Calculated properties

[r²SCAN+rVV10] ErBiCl6 (space group C2): electric field gradient Vzz at Bi = 3.80 ×10²¹ V/m², η of the EFG at Bi = 0.42, absolute value of the nuclear quadrupole coupling constant of bismuth = 38.7 MHz, highest-frequency Bi NQR line = 6.37 MHz
[r2SCAN] tetragonal Au2LaSr2 (space group No. 127): electric field gradient Vzz at Sr = -3.80 ×10²¹ V/m², η of the EFG at Sr = 0.84, absolute value of the nuclear quadrupole coupling constant of strontium = 28.1 MHz, highest-frequency Sr NQR line = 4.40 MHz, electric field gradient Vzz at La = 5.38 ×10²¹ V/m², η of the EFG at La = 0.00